Calculated properties

| crystal | symmetry | functional | real relative permittivity (n² − k²) at 633 nm | dielectric loss factor ε″ at 633 nm wavelength |
|---|---|---|---|---|
| Pd3Ag3Au2 | Immm, No. 71 | r2SCAN | -7.8 | 15 |
| BaPd2SnAs | P4/nmm, No. 129 | r2SCAN | -6.9 | 10 |
| Zr6AuAl | P4/mmm, No. 123 | r2SCAN | -8.1 | 21 |
| Ca2AgZn2 | C2/c, No. 15 | r2SCAN | -14 | 9.6 |
| LaIrAl11 | C2/m, No. 12 | r2SCAN | -22 | 31 |
| TaWMo2 | Imm2, No. 44 | r2SCAN | -0.47 | 25 |
| AgGa2Al3 | C2/m, No. 12 | r2SCAN | -40 | 32 |
| Zr2Rh3Ge | P63/mmc, No. 194 | r2SCAN | -5.9 | 29 |